Calculated properties

compound	system	functional	remark	net per-cycle W growth at 100 °C [atoms/nm²]	net per-cycle W growth at 200 °C [atoms/nm²]	net per-cycle W growth at 300 °C [atoms/nm²]	net per-cycle W growth at 400 °C [atoms/nm²]
thermal atomic layer deposition of W on W(110) from WF6 and SiH(CH3)3, with WF6 dosed first	doses: 10 Pa for 2 s then 100 Pa for 10 s, with 5 s purges	a mean-field microkinetic model on optB88-vdW//rev-vdW-DF2 (worse than guessing on published processes)	this model missed its lab check; saturation is unsure, as dense layers rebuild the surface; no growth of W, with solid C favoured; that may be false, as this functional puts deposition too far uphill	0.00	0.00	0.00	0.00